clean (10-10) facet of AlN, ordered monolayer of the thiol C2H6S (R-SH → RS* + H*, R = ethyl, H* on a surface anion) by BEEF-vdW on rev-vdW-DF2 geometries (remark: not checked against measurements; a small difference, which magnifies errors) => differential reaction energy per molecule from 2.59 to 3.24 molecules/nm² (negative = favorable) -3.0 eV, differential reaction energy per molecule from 3.24 to 4.32 molecules/nm² (negative = favorable) -2.5 eV
unpassivated (0001) face of hexagonal La2O3, ordered monolayer of the thiol C10H5F17S (R-SH → RS* + H*, R = 1H,1H,2H,2H-perfluorodecyl, H* on a surface anion) by optB88-vdW on rev-vdW-DF2 geometries (remark: not checked against measurements; a small difference, which magnifies errors; at one density or more, includes a rearrangement of the surface) => differential reaction energy per molecule from 2.49 to 2.99 molecules/nm² (negative = favorable) -1.9 eV, differential reaction energy per molecule from 2.99 to 3.74 molecules/nm² (negative = favorable) -3.7 eV